[r2SCAN on HSE06 geometries] ordered Hf0.5Zr0.5O2 in Pc, #7, C(O)-Y(Zr) associate, polar orthorhombic phase, Hf and Zr in alternate (001) planes, charge 0, spin 1/2, on the O site with 2 Hf and 1 Zr at a mean 2.11 Å, about C1 symmetry, nucleus: C with 1 O at 1.42 Å, 2 Hf at 2.17 to 2.21 Å, 1 Y at 2.52 Å and 1 Zr at 2.73 Å, part of the defect and with the most spin (remark: this charge is never the stable one): Voronoi spin population of the atom = 0.638 electrons
[DD-PBE0 on HSE06 geometries] rutile SnO2, Zn(Sn)-Va(O) associate, charge +1, spin 1/2, about Cs symmetry, nucleus: Sn with 5 O at 1.95 to 2.04 Å, 3.93 Å from the atom with the most spin: Voronoi spin population of the atom = 0.000 electrons
[HSE06] 3C-SiC in F-43m, #216, Sc(Si) center, 3C polytype, charge 0, spin 1/2, about C3v symmetry, nucleus: Si with 4 C at 1.88 to 1.89 Å, 3.57 Å from the atom with the most spin, mean of 3 alike: Voronoi spin population of the atom = 0.000 electrons
[HSE06] diamond cubic Si in Fd-3m, Au on Si's site next to Se on Si's site, charge +2, spin 1/2, about Cs symmetry, nucleus: Si with 4 Si at 2.35 to 2.36 Å, 3.76 Å from the atom with the most spin, mean of 2 alike: Voronoi spin population of the atom = 0.033 electrons, s-projected spin magnetization within the atom's PAW sphere = 0.002 electrons, PAW-sphere p spin population of the atom = 0.014 electrons, d-projected spin magnetization within the atom's PAW sphere = 0.001 electrons
[DD-PBE0 on HSE06 geometries] o-HfO2 in Pca21, #29, C(O)-Mg(Hf) associate, charge +1, spin 1/2, on the O site with 3 Hf at a mean 2.10 Å, about C1 symmetry, nucleus: Hf with 7 O at 2.10 to 2.29 Å, 2.99 Å from the atom with the most spin (remark: the electron may be partly the host's own): Voronoi spin population of the atom = 0.011 electrons
[r2SCAN on HSE06 geometries] beta-Si3N4, Al(Si)-B(Si) associate, charge -1, spin 1/2, about Cs symmetry, nucleus: Si with 4 N at 1.73 to 1.76 Å, 3.22 Å from the atom with the most spin, mean of 2 alike: Voronoi spin population of the atom = 0.000 electrons
[PBEsol on HSE06 geometries] zincblende InP in F-43m, #216, Ge(P) center, charge 0, spin 1/2, about C1 symmetry, nucleus: In with 3 P at 2.56 to 2.58 Å and 1 Ge at 2.58 Å, 2.58 Å from the atom with the most spin (remark: sensitive to the k-mesh): Voronoi spin population of the atom = 0.006 electrons
[DD-PBE0 on HSE06 geometries] m-ZrO2, N(O)-Nb(Zr) associate, charge +1, spin 1/2, on the O site with 3 Zr at a mean 2.09 Å, about C1 symmetry, nucleus: Nb with 6 O at 1.91 to 2.23 Å and 1 N at 2.02 Å, part of the defect, 2.02 Å from the atom with the most spin (remark: this charge is never the stable one): Voronoi spin population of the atom = -0.022 electrons
[HSE06] hexagonal La2O3, Zr(La)-Va(O) associate, charge 0, spin 1/2, on the O site with 4 La at a mean 2.39 Å, about Cs symmetry, nucleus: La with 7 O at 2.36 to 2.69 Å, 5.85 Å from the atom with the most spin (remark: this charge is never the stable one): Voronoi spin population of the atom = 0.011 electrons, d-projected spin magnetization within the atom's PAW sphere = 0.003 electrons, f-electron spin density integrated over the atomic PAW sphere = 0.002 electrons
[PBEsol on HSE06 geometries] alpha-Ge, Ga(Ge)-S(Ge) associate, at the measured lattice, charge 0, spin 1/2, about C3v symmetry, nucleus: Ge with 3 Ge at 2.45 to 2.46 Å and 1 S at 2.48 Å, with the most spin, mean of 3 alike (remark: the cell is far too small for this state; sensitive to the k-mesh): Voronoi spin population of the atom = 0.072 electrons
[PBEsol on HSE06 geometries] 2H-AlN, Ca(Al)-Zr(Al) associate, charge -1, spin 1/2, about Cs symmetry, nucleus: Al with 4 N at 1.84 to 1.90 Å, 3.21 Å from the atom with the most spin, mean of 2 alike: Voronoi spin population of the atom = 0.012 electrons
[PBEsol on HSE06 geometries] cubic Y2O3 in Ia-3, Zr on Y's site next to a vacancy of O, charge 0, spin 1/2, on the Y site with 6 O at a mean 2.28 Å, about C1 symmetry, nucleus: Y with 5 O at 2.23 to 2.32 Å, 4.3 Å from the atom with the most spin: Voronoi spin population of the atom = 0.095 electrons
[DD-PBE0 on HSE06 geometries] alpha-quartz SiO2 in P3221, Al on Si's site next to Hf on Si's site, charge 0, spin 1/2, about C1 symmetry, nucleus: Si with 4 O at 1.60 to 1.62 Å, 3.48 Å from the atom with the most spin (remark: HSE06, which gave the structure, may spread the hole too far): Voronoi spin population of the atom = -0.001 electrons
[PBEsol on HSE06 geometries] zinc-blende GaP in F-43m, Cu on Ga's site, charge 0, spin 1, about C3v symmetry, nucleus: P with 1 Cu at 2.27 Å and 3 Ga at 2.34 Å, 2.27 Å from the atom with the most spin (remark: sensitive to the k-mesh): Voronoi spin population of the atom = 0.045 electrons
[r2SCAN on HSE06 geometries] alpha-Al2O3 in R-3c, #167, Ag(i) center, charge +2, spin 1/2, about Ci symmetry, nucleus: Ag with 6 O at 2.07 to 2.18 Å and 2 Al at 2.30 Å, part of the defect and with the most spin: Voronoi spin population of the atom = 0.429 electrons
[r2SCAN on HSE06 geometries] cubic C in Fd-3m, #227, Be(C)-Va(C) associate, charge -3, spin 1/2, about Cs symmetry, nucleus: C with 4 C at 1.49 to 1.55 Å, 1.49 Å from the atom with the most spin, mean of 2 alike: Voronoi spin population of the atom = -0.005 electrons
[PBEsol on HSE06 geometries] rutile TiO2 in P42/mnm, #136, Os(Ti) center, charge +3, spin 1/2, about D2h symmetry, nucleus: Os with 6 O at 1.84 to 1.88 Å, part of the defect and with the most spin: Voronoi spin population of the atom = 0.583 electrons
[r2SCAN on HSE06 geometries] zincblende GaAs in F-43m, #216, C(As)-Va(As) associate, charge -1, spin 1/2, about C1 symmetry, nucleus: Ga with 4 As at 2.45 to 2.46 Å, 4.14 Å from the atom with the most spin (remark: this charge is never the stable one): Voronoi spin population of the atom = 0.027 electrons
[r2SCAN on HSE06 geometries] cubic BN, Mn(B) center, charge +1, spin 1/2, about D2d symmetry, nucleus: N with 3 B at 1.55 to 1.57 Å and 1 Mn at 1.75 Å, 1.75 Å from the atom with the most spin, mean of 4 alike: Voronoi spin population of the atom = -0.008 electrons